Computed values

* Zr2Ni2Bi (space group P4/mbm): DFT-r2SCAN N(EF) with SOC 0.40 per eV per atom
* Mo4Rh2Ir3 (space group C2/m): DFT-r2SCAN small-sphere absorption in water over the 400–700 nm range 7.5 μm²/μm³, small-sphere absorption in water over the 700–1350 nm range 2.7 μm²/μm³
* YbCO3 (space group Pmmn): r2SCAN shifted to the HSE06 gap long-wavelength refractive index 1.96, high-frequency dielectric constant ε∞ 3.84, n(589 nm) 2.05, static electronic birefringence 0.144, birefringence at 589 nm 0.143, constringence 12
* Rb2CuBr3Cl (space group Immm): DFT-HSE06 calculated band gap in one spin channel 4.10 eV
* SmNi9In2 (space group P4/mbm): DFT-r2SCAN atomic volume 13.5 Å³ per atom
* Y4CoRh3 (space group P4/mmm): DFT-r2SCAN Y 4d contribution to N(EF) in states per eV per Y atom 0.30, Co 3d contribution to N(EF) in states per eV per Co atom 0.17, Rh 4d contribution to N(EF) in states per eV per Rh atom 0.29
* Ba2InSe4 (space group P2_1/m): r2SCAN+rVV10 stiffness coefficient c44 18.4 GPa, stiffness coefficient c55 21.8 GPa, stiffness coefficient c66 16.2 GPa, stiffness coefficient c15 -9.7 GPa, stiffness coefficient c25 -0.2 GPa, stiffness coefficient c35 4.5 GPa
* Rb3Sc3ZrSe8 (space group R-3m): r2SCAN+rVV10 calculated band gap 1.35 eV